DFT results

Calculations on Cu₃GeLiNi₃ (Amm2, orthorhombic) with DFT-r2SCAN yield a formation energy of -0.07 eV per atom. With vdW-DF, we obtain for tetragonal perovskite strontium zirconium oxide a formation energy of -3.58 eV per atom. In experiments on SrZrO3 (Pnma), the formation enthalpy is -1767.3 kJ/mol, or -3.6634 eV/atom (298 K).